Simulation summary

According to LAK on r2SCAN geometries, a Ga atom (bonded to 4 O; 3.99 Å from the defect) at an O vacancy holding one H (charge +1; as H on metal; the missing O was bonded to 3 Ga; nearest metals Ga at 1.9 Å, Ga at 2.2 Å, Ga at 2.2 Å, Ga at 3.2 Å and Ga at 3.4 Å) in amorphous Ga2O3 (remark: such values missed their lab check; a learned potential made the glass) has a quadrupole coupling C_Q of ⁷¹Ga of 13.2 MHz.
According to HSE06 on r2SCAN geometries, a Ga atom (bonded to 4 O; 3.41 Å from the defect) at an O vacancy holding one H (charge +1; as H on metal; the missing O was bonded to 3 Ga; nearest metals Ga at 1.7 Å, Ga at 2.1 Å, Ga at 2.2 Å, Ga at 3.4 Å and Ga at 3.6 Å) in indium gallium oxide (amorphous, 1 In per 5 Ga) (remark: such values missed their lab check; a learned potential made the glass; the structure isn't a minimum in HSE06) has a quadrupole coupling C_Q of ⁷¹Ga of 21.8 MHz.
According to r2SCAN, a Ga atom (bonded to 4 O at 1.84 to 1.90 Å) (the lower in coupling of 2 such) in indium gallium oxide (amorphous, 1 In per 2 Ga) (defect-free, quenched sample 4) (remark: such values missed their lab check; a learned potential made the glass) has a quadrupole coupling C_Q of ⁷¹Ga of -20.0 MHz and a field-gradient asymmetry η of 0.81.
According to HSE06 on r2SCAN geometries, a Ga atom (bonded to 5 O at 1.87 to 2.05 Å) in amorphous In-Ga-Zn-O (In:Ga:Zn = 1:2:1) (defect-free, quenched sample 7) (remark: such values missed their lab check; a learned potential made the glass) has a quadrupole coupling C_Q of ⁷¹Ga of 9.4 MHz.
At the LAK on r2SCAN geometries level, a Ga atom (with a share of the trapped electrons; neighbours O at 1.87, 1.89 and 1.92 Å; nearest metal Zn at 2.35 Å; 3.46 Å from the defect) at interstitial H (charge -1; as a hydroxyl; nearest metals Zn at 2.6 Å, In at 2.7 Å, Ga at 3.4 Å, Ga at 3.5 Å and Zn at 3.6 Å) in amorphous InGaZnO4 of low density (5.24 g/cm³) (remark: such values missed their lab check; a learned potential made the glass; metals trap two of the electrons, and in HSE06 such forms are almost never as stable as charge +1; includes a lasting rearrangement of the glass; the sign means little, as η is near 1) shows a quadrupole coupling C_Q of ⁷¹Ga of -25.7 MHz and a field-gradient asymmetry η of 0.94.
According to r2SCAN, a Ga atom (bonded to 4 O; 3.89 Å from the defect) at interstitial H (charge -1; as a hydroxyl; nearest metals Ga at 2.3 Å, Zn at 2.4 Å, Ga at 2.5 Å, Ga at 2.5 Å and Zn at 2.7 Å) in gallium zinc oxide (amorphous, 2 Ga per 1 Zn) (remark: such values missed their lab check; a learned potential made the glass; metals trap two of the electrons; includes a lasting rearrangement of the glass) has a quadrupole coupling C_Q of ⁷¹Ga of -20.6 MHz and a field-gradient asymmetry η of 0.63.
At the HSE06 on r2SCAN geometries level, a Ga atom (bonded to 4 O; 3.02 Å from the defect) at interstitial H (charge +1; as a hydroxyl; nearest metals Ga at 2.4 Å, Ga at 2.4 Å, Ga at 2.8 Å, Ga at 3.0 Å and Ga at 3.1 Å) in gallium zinc oxide (amorphous, 5 Ga per 1 Zn) (remark: such values missed their lab check; a learned potential made the glass; the sign means little, as η is near 1) shows a quadrupole coupling C_Q of ⁷¹Ga of -18.8 MHz.
According to r2SCAN, a Ga atom (neighbours O at 1.80, 1.86, 1.88 and 1.89 Å; nearest metal In at 2.98 Å; 2.52 Å from the defect) at an O vacancy (charge +2; the missing O was bonded to 3 Ga; nearest metals Ga at 2.2 Å, Ga at 2.5 Å, Ga at 2.6 Å, Ga at 2.8 Å and Ga at 3.1 Å) in amorphous In-Ga oxide (In:Ga = 2:1) (remark: such values missed their lab check; a learned potential made the glass; the structure isn't a minimum in HSE06) has a quadrupole coupling C_Q of ⁷¹Ga of 22.9 MHz and a field-gradient asymmetry η of 0.65.
According to HSE06 on r2SCAN geometries, a Ga atom (bonded to 4 O and 1 H; to 5 O without the defect; 1.85 Å from the defect) at an O vacancy holding two H (charge 0; as two H on metals; the missing O was bonded to 1 In and 2 Ga; nearest metals In at 1.9 Å, Ga at 2.0 Å, Ga at 2.5 Å, Ga at 3.2 Å and Ga at 3.6 Å) in amorphous In-Ga-Zn-O (In:Ga:Zn = 2:3:1) (remark: such values missed their lab check; a learned potential made the glass; includes a lasting rearrangement of the glass) has a quadrupole coupling C_Q of ⁷¹Ga of -15.6 MHz.
According to r2SCAN, a Ga atom (bonded to 4 O; 2.29 Å from the defect) at interstitial H (charge +1; as a hydroxyl; nearest metals Ga at 2.3 Å, Ga at 2.4 Å, Zn at 2.5 Å, Zn at 2.6 Å and Ga at 3.1 Å) in amorphous In-Ga-Zn-O (In:Ga:Zn = 1:4:1) (remark: such values missed their lab check; a learned potential made the glass; the sign means little, as η is near 1) has a quadrupole coupling C_Q of ⁷¹Ga of 10.9 MHz and a field-gradient asymmetry η of 0.98.
According to r2SCAN, a Ga atom (bonded to 4 O at 1.77 to 1.88 Å) in indium gallium oxide (amorphous, 1 In per 1 Ga) (defect-free, quenched sample 8) (remark: such values missed their lab check; a learned potential made the glass; the sign means little, as η is near 1) has a quadrupole coupling C_Q of ⁷¹Ga of 17.4 MHz and a field-gradient asymmetry η of 0.92.
According to LAK on r2SCAN geometries, a Ga atom (with a share of the trapped electrons; neighbours O at 1.87, 1.92 and 1.93 Å; nearest metal Ga at 2.50 Å; 1.6 Å from the defect) at an O vacancy with one H 2.2 Å away (charge -1; as H on metal; the missing O was bonded to 3 Ga; the metals nearest to the vacant site are Ga at 1.6 Å, Ga at 1.6 Å, Ga at 2.5 Å, Ga at 3.2 Å and Ga at 3.3 Å) in amorphous In-Ga-Zn-O (In:Ga:Zn = 1:3:2) (remark: such values missed their lab check; a learned potential made the glass; metals trap two of the electrons, and in HSE06 such forms are almost never as stable as charge +1) has a quadrupole coupling C_Q of ⁷¹Ga of -23.0 MHz and a field-gradient asymmetry η of 0.58.